compound; symmetry; case; theory; result
SnWO4 (tin tungstate); P2_13; temperature: 300; Boltzmann equation in PET-MAD, on a structure that the potential relaxed and DFT didn't; average phonon linewidth-to-frequency ratio at 300 K from the Boltzmann transport equation with a machine-learned interatomic potential 23.40 %
Tl2Se; R-3m; temperature: 300; Boltzmann equation in PET-MAD, on a structure that the potential relaxed and DFT didn't; average phonon linewidth-to-frequency ratio at 300 K from the Boltzmann transport equation with a machine-learned interatomic potential 5.90 %
Cd2Ni3TeO8; P4_332; temperature: 300; Boltzmann equation in PET-OMat, on a structure that the potential relaxed and DFT didn't; "average phonon linewidth-to-frequency ratio at 300 K from the Boltzmann transport equation with a machine-learned interatomic potential 2.20 %; relative coherence contribution to the lattice thermal conductivity at 300 K (BTE, machine-learned potential) 8.00 %; fractional four-phonon scattering rate Γ4/Γ_tot of heat-carrying phonons at 300 K from the Boltzmann transport equation (BTE) using an ML interatomic potential 5.0 %; phonon mean free path at 50% cumulative lattice thermal conductivity at 300 K (BTE, machine-learning potential) 89.9 nm"
nickel orthosilicate spinel; -; temperature: 300; Boltzmann equation in PET-OMat, on a structure that the potential relaxed and DFT didn't; "average phonon linewidth-to-frequency ratio at 300 K from the Boltzmann transport equation with a machine-learned interatomic potential 1.08 %; relative coherence contribution to the lattice thermal conductivity at 300 K (BTE, machine-learned potential) 1.90 %; fractional four-phonon scattering rate Γ4/Γ_tot of heat-carrying phonons at 300 K from the Boltzmann transport equation (BTE) using an ML interatomic potential 3.2 %; phonon mean free path at 50% cumulative lattice thermal conductivity at 300 K (BTE, machine-learning potential) 92.2 nm"
Cs6Ti2O7; P2_1/c; temperature: 300; Boltzmann equation in PET-MAD, on a structure that the potential relaxed and DFT didn't; average phonon linewidth-to-frequency ratio at 300 K from the Boltzmann transport equation with a machine-learned interatomic potential 8.63 %
KTi2VO6; P-31m; temperature: 300; Boltzmann equation in PET-MAD, on a structure that the potential relaxed and DFT didn't; average phonon linewidth-to-frequency ratio at 300 K from the Boltzmann transport equation with a machine-learned interatomic potential 12.71 %
TlCuO; I-4; temperature: 300; Boltzmann equation in PET-MAD, on a structure that the potential relaxed and DFT didn't; average phonon linewidth-to-frequency ratio at 300 K from the Boltzmann transport equation with a machine-learned interatomic potential 10.14 %
Pb2Bi2WSi2O12; I-4; temperature: 300; Boltzmann equation in PET-MAD, on a structure that the potential relaxed and DFT didn't; average phonon linewidth-to-frequency ratio at 300 K from the Boltzmann transport equation with a machine-learned interatomic potential 8.59 %
Cs4SnO4; P-43n; temperature: 300; Boltzmann equation in PET-MAD, on a structure that the potential relaxed and DFT didn't; average phonon linewidth-to-frequency ratio at 300 K from the Boltzmann transport equation with a machine-learned interatomic potential 17.40 %
MoGeAs; C2/m; temperature: 300; Boltzmann equation in PET-MAD, on a structure that the potential relaxed and DFT didn't; "average phonon linewidth-to-frequency ratio at 300 K from the Boltzmann transport equation with a machine-learned interatomic potential 0.63 %; relative coherence contribution to the lattice thermal conductivity at 300 K (BTE, machine-learned potential) 0.96 %; fractional four-phonon scattering rate Γ4/Γ_tot of heat-carrying phonons at 300 K from the Boltzmann transport equation (BTE) using an ML interatomic potential 5.1 %; phonon mean free path at 50% cumulative lattice thermal conductivity at 300 K (BTE, machine-learning potential) 44.4 nm"
CsGaO2; Pbca; temperature: 300; Boltzmann equation in PET-MAD, on a structure that the potential relaxed and DFT didn't; average phonon linewidth-to-frequency ratio at 300 K from the Boltzmann transport equation with a machine-learned interatomic potential 9.45 %
Cs2SeO3; P-3m1; temperature: 300; Boltzmann equation in PET-MAD, on a structure that the potential relaxed and DFT didn't; average phonon linewidth-to-frequency ratio at 300 K from the Boltzmann transport equation with a machine-learned interatomic potential 43.00 %
hexagonal ZrO; P-62m; temperature: 300; Boltzmann equation in PET-MAD, on a structure that the potential relaxed and DFT didn't; "average phonon linewidth-to-frequency ratio at 300 K from the Boltzmann transport equation with a machine-learned interatomic potential 0.45 %; relative coherence contribution to the lattice thermal conductivity at 300 K (BTE, machine-learned potential) 0.55 %; fractional four-phonon scattering rate Γ4/Γ_tot of heat-carrying phonons at 300 K from the Boltzmann transport equation (BTE) using an ML interatomic potential 3.4 %; phonon mean free path at 50% cumulative lattice thermal conductivity at 300 K (BTE, machine-learning potential) 75.4 nm"
Tl3MnO4; P63; temperature: 300; Boltzmann equation in PET-OMat, on a structure that the potential relaxed and DFT didn't; average phonon linewidth-to-frequency ratio at 300 K from the Boltzmann transport equation with a machine-learned interatomic potential 9.02 %
KBr (potassium bromide); P6_3/mmc; temperature: 300; Boltzmann equation in PET-MAD, on a structure that the potential relaxed and DFT didn't; average phonon linewidth-to-frequency ratio at 300 K from the Boltzmann transport equation with a machine-learned interatomic potential 5.20 %
Cs4BaScB2AsO10; P21; temperature: 300; Boltzmann equation in PET-MAD, on a structure that the potential relaxed and DFT didn't; average phonon linewidth-to-frequency ratio at 300 K from the Boltzmann transport equation with a machine-learned interatomic potential 10.31 %
CuPd3O4; Pmna; temperature: 300; Boltzmann equation in PET-OMat, on a structure that the potential relaxed and DFT didn't; "average phonon linewidth-to-frequency ratio at 300 K from the Boltzmann transport equation with a machine-learned interatomic potential 0.72 %; relative coherence contribution to the lattice thermal conductivity at 300 K (BTE, machine-learned potential) 0.91 %; fractional four-phonon scattering rate Γ4/Γ_tot of heat-carrying phonons at 300 K from the Boltzmann transport equation (BTE) using an ML interatomic potential 8.2 %; phonon mean free path at 50% cumulative lattice thermal conductivity at 300 K (BTE, machine-learning potential) 115.1 nm"
Ca2MgC3O9; P2_1; temperature: 300; Boltzmann equation in PET-MAD, on a structure that the potential relaxed and DFT didn't; average phonon linewidth-to-frequency ratio at 300 K from the Boltzmann transport equation with a machine-learned interatomic potential 15.90 %
KTlGa2Te4; I422; temperature: 300; Boltzmann equation in PET-MAD, on a structure that the potential relaxed and DFT didn't; average phonon linewidth-to-frequency ratio at 300 K from the Boltzmann transport equation with a machine-learned interatomic potential 10.36 %
Ni10Ge3O16; R-3m; temperature: 300; Boltzmann equation in PET-OMat, on a structure that the potential relaxed and DFT didn't; "average phonon linewidth-to-frequency ratio at 300 K from the Boltzmann transport equation with a machine-learned interatomic potential 1.70 %; relative coherence contribution to the lattice thermal conductivity at 300 K (BTE, machine-learned potential) 5.00 %; fractional four-phonon scattering rate Γ4/Γ_tot of heat-carrying phonons at 300 K from the Boltzmann transport equation (BTE) using an ML interatomic potential 4.0 %; phonon mean free path at 50% cumulative lattice thermal conductivity at 300 K (BTE, machine-learning potential) 84.3 nm"
BaSrCu4O4; I-4m2; temperature: 300; Boltzmann equation in PET-MAD, on a structure that the potential relaxed and DFT didn't; average phonon linewidth-to-frequency ratio at 300 K from the Boltzmann transport equation with a machine-learned interatomic potential 27.11 %
GaV2O4F; C2/m; temperature: 300; Boltzmann equation in PET-OMat, on a structure that the potential relaxed and DFT didn't; "average phonon linewidth-to-frequency ratio at 300 K from the Boltzmann transport equation with a machine-learned interatomic potential 1.29 %; relative coherence contribution to the lattice thermal conductivity at 300 K (BTE, machine-learned potential) 2.66 %; fractional four-phonon scattering rate Γ4/Γ_tot of heat-carrying phonons at 300 K from the Boltzmann transport equation (BTE) using an ML interatomic potential 5.1 %; phonon mean free path at 50% cumulative lattice thermal conductivity at 300 K (BTE, machine-learning potential) 32.2 nm"
Cs2Hg3SiSe6; C2/c; temperature: 300; Boltzmann equation in PET-MAD, on a structure that the potential relaxed and DFT didn't; average phonon linewidth-to-frequency ratio at 300 K from the Boltzmann transport equation with a machine-learned interatomic potential 13.53 %
Cs4Cu2Cd5Se8; C2; temperature: 300; Boltzmann equation in PET-MAD, on a structure that the potential relaxed and DFT didn't; average phonon linewidth-to-frequency ratio at 300 K from the Boltzmann transport equation with a machine-learned interatomic potential 13.46 %